First-principles data

N on Si's site near the interface of SiO2 on Si(001), 1.5 Å into the Si from interface 2, at a site bonded to 2 O + 2 Si; HSE06 (remark: one site in one model; a nearby site is lower; a lower state of another sort isn't counted; includes a wider rearrangement of the stack; its rebonding leaves an atom further out short of a bond; this method missed its lab check); (0/-1) charge transition level above the Si VBM: 0.38 eV; depth of the (0/-1) transition level below the Si conduction band edge: 0.74 eV; (0/-1) charge transition level above the VBM of amorphous SiO2: 4.24 eV; thermodynamic transition level (0/-1), energy below the conduction band minimum of amorphous SiO2: 3.23 eV